DFT results

With ωB97M-V/SMD//B3LYP-D4 with no outer waters, we obtain for [TiOCl2(OH)(H2O)2]⁻ in aqueous solution (distorted octahedral coordination, spin singlet) a Wiberg bond order from Ti to Cl of 0.54, a Wiberg bond order from Ti to oxo of 1.90, a Wiberg bond order from Ti to hydroxide of 0.87, a lowest Wiberg bond order from Ti to water of 0.12 and a highest Wiberg bond order from Ti to water of 0.24.